Formula, Case, Method, Remark, Relative weight of the specified vibration in the band [%]
amorphous SiO2 with 4.1 OH per nm², "band of the scissor of CH2 bonded to C and N (mixed with the antisymmetric deformation of CH3 bonded to N; the higher in wavenumber of 2 such; 2 modes per cell) at the reacting site after the step O-H* + Hf(NEtMe)4 → O-Hf(NEtMe)3* + HNEtMe, 1.5 nm² cell", r2SCAN+rVV10, "one small patch, and a learned potential made the glass; the product may have lower forms", 61